Calculated properties

Calculations on Mg2RuH6 in Fm-3m (under an applied pressure of 3 GPa) with PBEsol (remark: doubtful) yield a directionally averaged hole effective mass (harmonic mean) of 8.423 m_e.
Calculations on K2MgI4 in Cmmm with rMGGAC yield a directionally averaged hole effective mass (harmonic mean) of 1.037 m_e.
Calculations on PbHg2ZnS4 in R3m with r²SCAN yield a directionally averaged hole effective mass (harmonic mean) of 0.371 m_e.
With PBEsol, we obtain for CdZnSnO4 in Pmma (-3% strain applied along the [001] axis) (remark: doubtful) a directionally averaged hole effective mass (harmonic mean) of 3.043 m_e.
Calculations on NaScSn2O6 in R3 with vdW-DF-C09 (remark: doubtful) yield a directionally averaged hole effective mass (harmonic mean) of 4.535 m_e.
With rev-vdW-DF2, we obtain for Hf2Sn3S4Se6 in P3m1 ((0001)-plane biaxial strain: +0.75%) a directionally averaged hole effective mass (harmonic mean) of 0.285 m_e, a strain energy of 1.078 meV per atom and an average in-plane normal stress (+ tensile, − compressive) of 0.981 GPa.
Calculations on C2H4N2NiO4 in P21/c with HISS (remark: not the ground state; doubtful) yield a directionally averaged hole effective mass (harmonic mean) of 4.878 m_e.
As measured, unstrained ZnO (P63mc) has a hole mass of 0.59 m_e (overall value). With TASK, we obtain for ZnO in P3m1 (+3.6% biaxial strain in the (0001) plane, other dimensions held) a directionally averaged hole effective mass (harmonic mean) of 0.733 m_e.
With r²SCAN, we obtain for PbLa2ZrO6 in R32 a directionally averaged hole effective mass (harmonic mean) of 2.230 m_e.
Calculations on Mg4ScAlO7 in P63/mmc with LDA yield a directionally averaged hole effective mass (harmonic mean) of 1.278 m_e.
Calculations on Ga2CS in I-42d with LDA yield a directionally averaged hole effective mass (harmonic mean) of 0.321 m_e.
With PBEsol, we obtain for Zn6Hg2S6TeSe in Imm2 ((001)-plane biaxial strain: -0.8%) a directionally averaged hole effective mass (harmonic mean) of 0.220 m_e, a strain energy of 0.723 meV per atom and an average in-plane normal stress (+ tensile, − compressive) of -0.588 GPa.
Calculations on RaAgSF in P4/nmm (+1.5% strain applied along the [001] axis) with PBEsol yield a directionally averaged hole effective mass (harmonic mean) of 0.656 m_e, a strain energy of 0.572 meV per atom and an axial stress under uniaxial loading (tensile positive) of 0.668 GPa.
Calculations on spinel germanium nitride ((110)-plane biaxial strain: -0.8%) with PBEsol (remark: doubtful) yield a directionally averaged hole effective mass (harmonic mean) of 0.912 m_e.
With r²SCAN, we obtain for Cs3Na6SbAs2O12 in I222 (+3% [010]/[001] shear strain) (remark: doubtful) a directionally averaged hole effective mass (harmonic mean) of 2.307 m_e.
Calculations on C9H11ClN2O in P-1 (under an applied pressure of 2 GPa) with r2SCAN+D3(BJ) (remark: doubtful) yield a directionally averaged hole effective mass (harmonic mean) of 1.607 m_e.
As measured, unstrained Si (Fd-3m) has a hole mass of 0.49 m_e (300 K). With GFN1-xTB (tight binding), we obtain for hexagonal diamond silicon in P63/mmc (+1.5% [11-20]/[0001] shear strain) a directionally averaged hole effective mass (harmonic mean) of 0.377 m_e, a strain energy of 0.536 meV per atom and a tangential stress of 0.520 GPa.
With vdW-DF-cx, we obtain for CSe2 in P42/mnm (remark: doubtful) a directionally averaged hole effective mass (harmonic mean) of 0.979 m_e.
With HSE06, we obtain for Cs6TeSO8F2 in F-43m ((111)-plane biaxial strain: -3%) (remark: doubtful) a directionally averaged hole effective mass (harmonic mean) of 3.425 m_e.
With r²SCAN, we obtain for rock-salt BaO in Fm-3m a directionally averaged hole effective mass (harmonic mean) of 1.014 m_e.
With r2SCAN+D3(BJ), we obtain for C12H10P2Te2 in P1 a directionally averaged hole effective mass (harmonic mean) of 0.936 m_e.
Calculations on Tl2NaSbO4 in I-4 with GAM yield a directionally averaged hole effective mass (harmonic mean) of 1.920 m_e.
With r2SCAN+D3(BJ), we obtain for InAlTeS2 in Cm a directionally averaged hole effective mass (harmonic mean) of 0.522 m_e.
Calculations on C4H5N3O2 in P1 (-1% strain applied along the [010] axis) with LDA yield a directionally averaged hole effective mass (harmonic mean) of 1.677 m_e.